Crystal & Symmetry & System & measured & Method & Result \\
\hline
Fe$_{2}$CuPtNi$_{4}$ & No. 10 & superlattice with 1/1 periodicity & - & GGA-PBE & N(E) within ~0.4 eV of E$_{F}$ 1.078 states/eV per atom; spin polarization near the Fermi level -61.73 %; maximum atom-resolved spin moment 2.827 Bohr magnetons \\
InAlP$_{2}$ & No. 26 & - & Al0.5In0.5P (alloy, F-43m): smallest direct gap = 2.61 eV (film, 6e+17 carriers per cm³, p-type cladding layer in laser structure, photoreflectance) & rev-vdW-DF2 & calculated energy band gap 1.56 eV \\